Crystal  System  Method  Remark  O 1s binding energy shift in the initial-state approximation, relative to the O mean in the pristine film [eV]  Initial-state O 1s core-level shift (CLS) from the same atom's binding energy in the pristine structure [eV]
low-density a-InGaZnO4 (ρ = 5.53 g/cm³)  O atom (of a hydroxyl; neighbours Zn at 1.96 Å (which has 4 O), Zn at 2.10 Å (4 O), Zn at 2.20 Å (5 O); H at 0.966 Å; 0.97 Å from the defect) at interstitial H (charge -1; as a hydroxyl; nearest metals Zn at 2.5 Å, Zn at 2.5 Å, Zn at 2.7 Å, Zn at 3.2 Å and Zn at 3.6 Å)  r2SCAN  not checked against measurements; a learned potential made the glass; it may ionize in a larger cell; metals trap two of the electrons, and in HSE06 such forms are almost never as stable as charge +1; includes a lasting rearrangement of the glass; without the cell's charged background, about 0.2 eV higher per unit of positive charge; with the core hole its sign may differ  0.20  0.20
amorphous In-Ga-Zn-O (In:Ga:Zn = 2:1:2)  O atom (bonded to 2 In and 1 Zn; 2.84 Å from the defect) at an O vacancy (charge 0; the missing O was bonded to 3 In and 1 Ga; nearest metals Ga at 1.8 Å, In at 2.0 Å, In at 2.4 Å, In at 2.5 Å and Ga at 3.5 Å)  r2SCAN  not checked against measurements; a learned potential made the glass; with the core hole its sign may differ  -0.19  0.44
amorphous Ga2O3  O atom (bonded to 3 Ga; to 2 Ga without the defect; 2.27 Å from the defect) at interstitial H (charge -1; as H on metal; nearest metals Ga at 1.5 Å, Ga at 1.9 Å, Ga at 2.9 Å, Ga at 3.2 Å and Ga at 3.3 Å)  r2SCAN  not checked against measurements; a learned potential made the glass; usually not the lowest form at this charge; without the cell's charged background, about 0.2 eV higher per unit of positive charge; with the core hole its sign may differ  -0.33  0.19